Computed values

Task: estimate the rev-vdW-DF2 result for the band of the rock of NH2 bonded to Al (6 modes per cell) at the reacting site before the step N-H* + HfCl4 → N-HfCl3* + HCl on AlN(10-10) with 1 ML NH2 atop surface Al and 1 ML H atop surface N (one per site) (cell area 0.9 nm²) (remark: not checked against measurements).
Answer: I_IR per cell (E ⊥ surface) 67 km/mol

Task: estimate the r²SCAN+rVV10 result for the band of the C-O stretch of CO bonded to W (the higher in wavenumber of 2 such; one mode per cell) at the reacting site after the step W(CO)6 → W(CO)5* + CO* on bare Ru(0001) (1.0 nm² cell) (remark: not checked against measurements; the product may have lower forms).
Answer: I_IR per cell (E ⊥ surface) 700 km/mol

Task: estimate the PBEsol result for the band of the bend of SiH bonded to two Cl and Si (2 modes per cell) at the reacting site after the step SiHCl3(g) → SiHCl2* + Cl* (at two neighbouring top atoms (bare Si and bare Si)) on otherwise H-terminated Si(111) (cell area 1.2 nm²) (remark: not checked against measurements; the product may have lower forms).
Answer: I_IR per cell (E ⊥ surface) 49 km/mol

Task: estimate the rev-vdW-DF2 result for the band of the antisymmetric N-C stretch of CH3 bonded to N (3 modes per cell) at the reacting site after the step Zn-O-H* + Hf(NMe2)4 → Zn-O-Hf(NMe2)3* + HNMe2 (earlier: ZnMe2 binds at O-H and loses Me as CH4, then H2O replaces the grafted group's Me with OH, releasing CH4) on alpha-cristobalite SiO2 (101) surface carrying 4.9 × 10¹⁴ single silanols/cm² (cell area 1.6 nm²) (remark: not checked against measurements; the product may have lower forms).
Answer: I_IR per cell (E ⊥ surface) 37 km/mol